Simulation summary

Within DFT-r2SCAN, the (001) surface of CoB [Pnma] (3.9 Å film) (remark: doubtful) is found to have a D(E$_{F}$) of 0.845 states/eV per atom.
Within DFT (LDA), the (010) surface of CaHfSi2 [Amm2] (4.0 Å film) is found to have a D(E$_{F}$) of 0.913 states/eV per atom.
Within DFT (LDA), GaAl7 [R-3m] is found to have a D(E$_{F}$) of 0.426 states/eV per atom.
Within DFT-PBE, the (110) surface plane of orthorhombic ordered MnGa$_{0.5}$Al$_{0.5}$ [No. 47] (film 10.9 angstroms in thickness) (remark: doubtful) is found to have a D(E$_{F}$) of 0.689 states/eV per atom and a spin polarization P close to the Fermi level of -23.85 %.